First-principles data

CsSrVSe<sub>4</sub> (P2<sub>1</sub>/m, no. 11) was studied in r2SCAN+rVV10, where its ⟨q<sub>Bader</sub>⟩(Cs) equals 0.82 e, its ⟨q<sub>Bader</sub>⟩(Sr) equals 1.53 e, its ⟨q<sub>Bader</sub>⟩(V) equals 1.42 e and its ⟨q<sub>Bader</sub>⟩(Se) equals -0.94 e.